r2SCAN meta-GGA predicts that a Ga atom (with a share of the trapped electrons; neighbours O at 1.84, 1.91 and 1.91 Å; nearest metal In at 2.64 Å; 1.71 Å from the defect) at an O vacancy holding one H (charge -1; as H on metal; the missing O was bonded to 1 In, 1 Ga and 1 Zn; nearest metals In at 1.6 Å, Ga at 1.7 Å, Zn at 2.5 Å, Zn at 2.7 Å and Ga at 3.7 Å) in InGaZnO4 in the amorphous phase (remark: a learned potential made the glass; metals trap two of the electrons, and in HSE06 such forms are almost never as stable as charge +1) has a s-electron gain inside the atomic sphere vs. the same atom with no defect of 0.07. r2SCAN meta-GGA predicts that an In atom (with a share of the trapped electrons; neighbours O at 2.05, 2.09, 2.15 and 2.23 Å; nearest metal In at 2.91 Å; 2.16 Å from the defect) at an O vacancy holding one H (charge -1; as H on metal; the missing O was bonded to 3 In and 1 Ga; nearest metals In at 1.7 Å, Ga at 2.2 Å, In at 2.2 Å, Ga at 2.5 Å and Ga at 3.5 Å) in amorphous indium-gallium oxide (2:1 In:Ga) (remark: a learned potential made the glass; metals trap two of the electrons, and in HSE06 such forms are almost never as stable as charge +1) has a s-electron gain inside the atomic sphere vs. the same atom with no defect of 0.05. r2SCAN meta-GGA gives an In atom (with a share of the trapped electrons; neighbours O at 2.09, 2.13, 2.21 and 2.22 Å; nearest metal In at 2.84 Å; 2.54 Å from the defect) at interstitial H (charge -1; as a hydroxyl; nearest metals Ga at 2.4 Å, In at 2.5 Å, In at 2.6 Å, Zn at 2.7 Å and In at 3.0 Å) in amorphous In-Ga-Zn oxide (In:Ga:Zn = 2:1:1) (remark: a learned potential made the glass; it may ionize in a larger cell; metals trap two of the electrons, and in HSE06 such forms are almost never as stable as charge +1) a s-electron gain inside the atomic sphere vs. the same atom with no defect of 0.05. r2SCAN meta-GGA gives an In atom (with a share of the trapped electrons; neighbours O at 2.11, 2.17 and 2.30 Å; nearest metal In at 2.82 Å; 3.38 Å from the defect) at interstitial H (charge -1; as a hydroxyl; nearest metals Zn at 2.2 Å, In at 2.5 Å, In at 2.7 Å, Ga at 3.3 Å and Ga at 3.3 Å) in amorphous oxide with a metal composition of In:Ga:Zn = 3:1:2 (remark: a learned potential made the glass; the structure isn't a minimum in HSE06; it may ionize in a larger cell; metals trap two of the electrons, and in HSE06 such forms are almost never as stable as charge +1; includes a lasting rearrangement of the glass) a s-electron gain inside the atomic sphere vs. the same atom with no defect of 0.20. r2SCAN meta-GGA gives a Ga atom (with a share of the trapped electrons; neighbours O at 1.92, 1.99, 2.06 and 2.16 Å; nearest metal Ga at 2.56 Å; 1.7 Å from the defect) at an O vacancy (charge 0; the missing O was bonded to 1 In and 2 Ga; nearest metals Ga at 1.7 Å, Ga at 1.7 Å, In at 2.5 Å, In at 2.9 Å and Ga at 3.2 Å) in amorphous indium-gallium oxide (1:1 In:Ga) (remark: a learned potential made the glass) a s-electron gain inside the atomic sphere vs. the same atom with no defect of 0.09. r2SCAN meta-GGA predicts that an In atom (with a share of the trapped electrons; neighbours O at 2.19, 2.20, 2.23 and 2.24 Å; nearest metal In at 2.99 Å; 1.92 Å from the defect) at an O vacancy holding one H (charge -1; as H on metal; the missing O was bonded to 3 In; nearest metals In at 1.8 Å, In at 1.9 Å, In at 2.1 Å, Ga at 3.5 Å and In at 3.7 Å) in amorphous oxide with a metal composition of In:Ga:Zn = 3:1:1 (remark: a learned potential made the glass; it may ionize in a larger cell; metals trap two of the electrons, and in HSE06 such forms are almost never as stable as charge +1) has a s-electron gain inside the atomic sphere vs. the same atom with no defect of 0.17. r2SCAN meta-GGA gives an In atom (with a share of the trapped electrons; neighbours O at 2.09, 2.09 and 2.11 Å; nearest metal Ga at 2.61 Å; 2.21 Å from the defect) at an O vacancy holding one H (charge -1; as H on metal; the missing O was bonded to 3 In and 1 Ga; nearest metals In at 2.2 Å, In at 2.2 Å, Ga at 2.6 Å, In at 2.9 Å and In at 3.0 Å) in amorphous In-Ga-Zn oxide (In:Ga:Zn = 4:1:1) (remark: a learned potential made the glass; metals trap two of the electrons, and in HSE06 such forms are almost never as stable as charge +1; includes a lasting rearrangement of the glass) a s-electron gain inside the atomic sphere vs. the same atom with no defect of 0.11. r2SCAN meta-GGA predicts that an In atom (with a share of the trapped electrons; neighbours O at 2.21, 2.22, 2.24, 2.40 and 2.46 Å; nearest metal Zn at 3.02 Å; 2.93 Å from the defect) at interstitial H (charge -1; as a hydroxyl; nearest metals In at 2.6 Å, Zn at 2.6 Å, In at 2.6 Å, Zn at 2.7 Å and In at 2.9 Å) in amorphous indium-zinc oxide (1:1 In:Zn) (remark: a learned potential made the glass; it may ionize in a larger cell; metals trap two of the electrons, and in HSE06 such forms are almost never as stable as charge +1) has a s-electron gain inside the atomic sphere vs. the same atom with no defect of 0.10. r2SCAN meta-GGA gives a Zn atom (with a share of the trapped electrons; neighbours O at 1.94 and 2.01 Å; nearest metal Zn at 2.50 Å; 3.21 Å from the defect) at an O vacancy holding one H (charge -1; as H on metal; the missing O was bonded to 1 Ga and 2 Zn; nearest metals Ga at 1.8 Å, Zn at 2.0 Å, Zn at 2.6 Å, Zn at 3.2 Å and Zn at 3.7 Å) in amorphous oxide with a metal composition of In:Ga:Zn = 1:1:2 (remark: a learned potential made the glass; it may ionize in a larger cell; metals trap two of the electrons, and in HSE06 such forms are almost never as stable as charge +1; includes a lasting rearrangement of the glass) a s-electron gain inside the atomic sphere vs. the same atom with no defect of 0.14. r2SCAN meta-GGA predicts that an In atom (with a share of the trapped electrons; neighbours O at 2.25, 2.30, 2.35, 2.56 and 2.64 Å; nearest metal Zn at 2.84 Å; 3.27 Å from the defect) at interstitial H (charge -1; as a hydroxyl; nearest metals Ga at 2.3 Å, Zn at 2.6 Å, Ga at 2.7 Å, Zn at 2.9 Å and Zn at 3.3 Å) in amorphous oxide with a metal composition of In:Ga:Zn = 1:3:2 (remark: a learned potential made the glass; metals trap two of the electrons, and in HSE06 such forms are almost never as stable as charge +1) has a s-electron gain inside the atomic sphere vs. the same atom with no defect of 0.29. r2SCAN meta-GGA predicts that an In atom (with a share of the trapped electrons; neighbours O at 2.17, 2.18, 2.24, 2.34 and 2.48 Å; nearest metal In at 2.77 Å; 2.74 Å from the defect) at interstitial H (charge -1; as a hydroxyl; nearest metals Ga at 2.4 Å, Ga at 2.7 Å, In at 2.7 Å, Ga at 2.9 Å and Ga at 3.6 Å) in amorphous indium-gallium oxide (1:5 In:Ga) (remark: a learned potential made the glass; metals trap two of the electrons, and in HSE06 such forms are almost never as stable as charge +1; includes a lasting rearrangement of the glass) has a s-electron gain inside the atomic sphere vs. the same atom with no defect of 0.11. r2SCAN meta-GGA gives an In atom (with a share of the trapped electrons; neighbours O at 2.14, 2.15, 2.21 and 2.41 Å; nearest metal Ga at 2.67 Å; 1.85 Å from the defect) at an O vacancy holding one H (charge -1; as H on metal; the missing O was bonded to 2 In and 1 Ga; nearest metals Ga at 1.6 Å, In at 1.9 Å, In at 2.3 Å, In at 3.2 Å and Zn at 3.3 Å) in amorphous oxide with a metal composition of In:Ga:Zn = 1:2:1 (remark: a learned potential made the glass; metals trap two of the electrons, and in HSE06 such forms are almost never as stable as charge +1) a s-electron gain inside the atomic sphere vs. the same atom with no defect of 0.13. r2SCAN meta-GGA predicts that a Zn atom (with a share of the trapped electrons; neighbours O at 2.00, 2.01 and 2.04 Å; nearest metal Ga at 2.36 Å; 4.55 Å from the defect) at interstitial H (charge -1; as a hydroxyl; nearest metals Ga at 2.3 Å, Ga at 2.5 Å, Ga at 2.6 Å, Zn at 3.1 Å and Zn at 3.1 Å) in amorphous gallium-zinc oxide (1:2 Ga:Zn) (remark: a learned potential made the glass; metals trap two of the electrons, and in HSE06 such forms are almost never as stable as charge +1) has a s-electron gain inside the atomic sphere vs. the same atom with no defect of 0.14. r2SCAN meta-GGA predicts that a Zn atom (with a share of the trapped electrons; neighbours O at 1.93, 1.97 and 2.10 Å; nearest metal Zn at 2.44 Å; 2.42 Å from the defect) at interstitial H (charge -1; as a hydroxyl; nearest metals Ga at 2.4 Å, Zn at 2.4 Å, Zn at 2.7 Å, Zn at 3.1 Å and Zn at 3.2 Å) in amorphous gallium-zinc oxide (1:1 Ga:Zn) (remark: a learned potential made the glass; metals trap two of the electrons, and in HSE06 such forms are almost never as stable as charge +1; includes a lasting rearrangement of the glass) has a s-electron gain inside the atomic sphere vs. the same atom with no defect of 0.06. r2SCAN meta-GGA predicts that a Ga atom (with a share of the trapped electrons; neighbours O at 1.82, 1.84 and 1.90 Å; nearest metal In at 2.90 Å; 1.59 Å from the defect) at an O vacancy (charge 0; the missing O was bonded to 2 In and 1 Ga; nearest metals Ga at 1.6 Å, In at 1.8 Å, In at 1.9 Å, In at 3.1 Å and Ga at 3.3 Å) in amorphous oxide with a metal composition of In:Ga:Zn = 4:2:3 (remark: a learned potential made the glass) has a s-electron gain inside the atomic sphere vs. the same atom with no defect of 0.05. r2SCAN meta-GGA predicts that an In atom (with a share of the trapped electrons; neighbours O at 2.11, 2.15 and 2.20 Å; nearest metal In at 2.80 Å; 2.22 Å from the defect) at an O vacancy holding one H (charge -1; as H on metal; the missing O was bonded to 2 In and 2 Ga; nearest metals Ga at 2.0 Å, In at 2.1 Å, In at 2.2 Å, Ga at 2.2 Å and In at 3.5 Å) in amorphous oxide with a metal composition of In:Ga:Zn = 3:2:1 (remark: a learned potential made the glass; metals trap two of the electrons, and in HSE06 such forms are almost never as stable as charge +1) has a s-electron gain inside the atomic sphere vs. the same atom with no defect of 0.14. r2SCAN meta-GGA predicts that an In atom (with a share of the trapped electrons; neighbours O at 2.08, 2.24 and 2.26 Å; nearest metal In at 2.93 Å; 1.35 Å from the defect) at an O vacancy (charge 0; the missing O was bonded to 3 In; nearest metals In at 1.3 Å, In at 2.2 Å, In at 3.0 Å, Zn at 3.3 Å and In at 3.3 Å) in amorphous oxide with a metal composition of In:Ga:Zn = 5:1:6 (remark: a learned potential made the glass; includes a lasting rearrangement of the glass) has a s-electron gain inside the atomic sphere vs. the same atom with no defect of 0.24. r2SCAN meta-GGA predicts that a Ga atom (with a share of the trapped electrons; neighbours O at 1.89, 1.89 and 1.92 Å; nearest metal Ga at 2.44 Å; 2.37 Å from the defect) at interstitial H (charge -1; as a hydroxyl; nearest metals Ga at 2.4 Å, Ga at 2.5 Å, Ga at 2.5 Å, Ga at 2.6 Å and Ga at 2.7 Å) in Ga2O3 in the amorphous phase (remark: a learned potential made the glass; metals trap two of the electrons, and in HSE06 such forms are almost never as stable as charge +1; includes a lasting rearrangement of the glass) has a s-electron gain inside the atomic sphere vs. the same atom with no defect of 0.11. r2SCAN meta-GGA predicts that an In atom (with a share of the trapped electrons; neighbours O at 2.14, 2.18, 2.39 and 2.49 Å; nearest metal In at 3.20 Å; 1.79 Å from the defect) at an O vacancy (charge 0; the missing O was bonded to 3 In; nearest metals In at 1.8 Å, In at 1.8 Å, In at 3.0 Å, In at 3.2 Å and In at 3.5 Å) in amorphous oxide with a metal composition of In:Ga:Zn = 10:1:1 (remark: a learned potential made the glass) has a s-electron gain inside the atomic sphere vs. the same atom with no defect of 0.14. r2SCAN meta-GGA gives a Ga atom (with a share of the trapped electrons; neighbours O at 1.94, 2.01 and 2.05 Å; nearest metal In at 2.68 Å; 1.8 Å from the defect) at an O vacancy holding one H (charge -1; as H on metal; the missing O was bonded to 1 In and 2 Ga; nearest metals Ga at 1.8 Å, Ga at 1.8 Å, In at 2.1 Å, Ga at 3.6 Å and Ga at 3.6 Å) in amorphous oxide with a metal composition of In:Ga:Zn = 2:3:1 (remark: a learned potential made the glass; it may ionize in a larger cell; metals trap two of the electrons, and in HSE06 such forms are almost never as stable as charge +1) a s-electron gain inside the atomic sphere vs. the same atom with no defect of 0.20.